{"formula": "La1 Sb5 Y4", "sg": "I4/m", "xc": "MACE-MPA-0 (machine-learned potential)", "bulk modulus B [GPa]": 56}
{"formula": "Mg1 Pd5", "sg": "P-62m", "xc": "MACE-MPA-0 (machine-learned potential)", "bulk modulus B [GPa]": 124}
{"formula": "K2NbVS4", "sg": "P-6m2", "xc": "PBEsol", "bulk modulus B [GPa]": 77}
{"formula": "Co4 Ge3 Ti1", "sg": "I4/mmm", "xc": "r²SCAN", "remark": "doubtful", "bulk modulus B [GPa]": 184}
{"formula": "CoPt4Ni2Cu", "sg": "P4mm", "xc": "PET-OMat-S (machine-learned potential)", "bulk modulus B [GPa]": 196}
{"formula": "V3Si5Ge", "sg": "C2", "xc": "PBEsol", "bulk modulus B [GPa]": 181}
{"formula": "Cu5 Ni1 Rh2", "sg": "Pmmm", "xc": "PET-OMat-S (machine-learned potential)", "bulk modulus B [GPa]": 172}
{"formula": "AgCu3Bi3", "sg": "I4mm", "xc": "MACE-MPA-0 (machine-learned potential)", "bulk modulus B [GPa]": 45}
{"formula": "Sr2NiO3F", "sg": "P4/nmm", "xc": "r²SCAN", "bulk modulus B [GPa]": 113}
{"formula": "H1 Na1 S1", "sg": "P21/m", "case": "fixed NaHSe cell", "xc": "SevenNet-0+D3(BJ) (machine-learned potential)", "bulk modulus B [GPa]": 11}
{"formula": "ordered IrRhZnAl0.75Ga0.25", "sg": "P-42m", "xc": "PET-OMAD-S (machine-learned potential)", "bulk modulus B [GPa]": 208}
{"formula": "ScMnPb", "sg": "P4/nmm", "xc": "LDA", "bulk modulus B [GPa]": 97}